First-principles data

When wurtzite SiC (under biaxial strain of +2.4% in the (11-20) plane, other dimensions fixed) is calculated with GFN1-xTB (tight binding), the calculated band gap is 2.6 eV. In experiments on unstrained SiC (2H, P63mc), the band gap is 3.33 eV.